compound, space group, system, method, calculated E_gap (HOMO-LUMO) [eV]
AgCuCdGeSe4, I-4, "Zn_Ag, substitution level 1/4", HSE06 hybrid DFT, 0.000